Simulation summary

Cu diffusion along the Σ7 (21-30)[0001] symmetric tilt grain boundary in hcp Ru; r2SCAN meta-GGA (remark: this method missed its lab check; may depend on the cell's width); Em(Cu_Ru–V_Ru) along [0001] 1.92 eV; diffusion barrier of the Cu interstitial or interstitialcy along [4-510] 3.50 eV